Simulation summary

According to r2SCAN molecular dynamics, the recoil ejection of TiCl from the surface of chlorinated rutile TiO2(110), with 2.6 terminal Cl and 2.6 bridging Cl per nm² (kick along the outward normal to the group TiCl as a whole, which has 5 Ti-O bonds to the surface and whose Ti lies 2.21 Å below the highest atom, 1.15 nm² cell at 0 K, one trajectory after a recoil of 23.34 eV) has a magnetic moment within the TiCl's atomic spheres (at 7.38 fs) of 0.00 μB, a magnetic moment within the TiCl's atomic spheres (at 14.93 fs) of 0.00 μB, a magnetic moment within the TiCl's atomic spheres (at 22.81 fs) of 0.00 μB, a magnetic moment within the TiCl's atomic spheres (at 31.3 fs) of 1.04 μB, a magnetic moment within the TiCl's atomic spheres (at 42.47 fs) of 1.21 μB and a magnetic moment within the TiCl's atomic spheres (at 56.11 fs) of 1.52 μB.